DFT results

[r²SCAN] LiBa2CuP2 in P-6m2: effective mass of electrons = 0.52 m₀
[GGA-PBEsol] orthorhombic ordered Al₀.₆₂₅Ga₀.₃₇₅N in No. 21, +1.5% [100] uniaxial strain, lateral dimensions fixed: effective mass of electrons = 0.33 m₀
[r2SCAN+rVV10] monoclinic C₂H₂N₆O₄ in No. 14 (remark: doubtful): effective mass of electrons = 8.11 m₀
[LDA] triclinic C₇H₇ClO₄ in No. 2 (remark: doubtful): effective mass of electrons = 7.23 m₀
[r²SCAN] rhombohedral Lu₃Ga₂Al₂N₇ in No. 160: effective mass of electrons = 0.33 m₀
[GGA-PBEsol] trigonal CaSn₂Te₃ in No. 164: effective mass of electrons = 0.15 m₀
[rVV10] C6H4Br2O2Se in Pc, at 0.5 GPa (remark: doubtful): effective mass of electrons = 0.86 m₀
[r²SCAN] Rb2LiAuH6 in I4/mmm, +1% uniaxial strain along [100], other dimensions held (remark: doubtful: two programs disagree under PBEsol): effective mass of electrons = 0.97 m₀
[GGA-PBEsol] monoclinic SrWO₄ in No. 13, -1.5% [001] uniaxial strain: effective mass of electrons = 2.45 m₀
[r2SCAN+D3(BJ)] monoclinic C₁₀H₁₀Cl₄N₂Pt in No. 12, under an applied pressure of 6 GPa: effective mass of electrons = 1.91 m₀
[GGA-PBEsol] CsNaZn2P2 in P4mm: effective mass of electrons = 0.17 m₀
[HSE06] rhombohedral Cd₂InSbO₆ in No. 146, +1.5% [0001] uniaxial strain: effective mass of electrons = 0.21 m₀